Calculations on ZrTaW2C4 (C2/m) with r2SCAN meta-GGA yield a shortest Ta nearest-neighbour distance of 2.202 Å and a d_max from Ta to its first coordination shell of 2.283 Å. With r2SCAN meta-GGA, we obtain for ordered Ta0.25Nb0.75CoP (Pm) a shortest Ta nearest-neighbour distance of 2.553 Å and a d_max from Ta to its first coordination shell of 2.991 Å. Calculations on Ta4VW (C2/m) with r2SCAN meta-GGA yield a shortest Ta nearest-neighbour distance of 2.757 Å and a d_max from Ta to its first coordination shell of 3.343 Å. Calculations on AgTaO3 (C2/m) with r2SCAN meta-GGA yield a shortest Ta nearest-neighbour distance of 1.831 Å and a d_max from Ta to its first coordination shell of 2.229 Å. Calculations on LuTaSe4 (P2/c) with r2SCAN meta-GGA yield a shortest Ta nearest-neighbour distance of 2.440 Å and a d_max from Ta to its first coordination shell of 2.666 Å. With r2SCAN+D3(BJ), we obtain for HfTaSnSe6 (Cm) a shortest Ta nearest-neighbour distance of 2.574 Å and a d_max from Ta to its first coordination shell of 2.613 Å.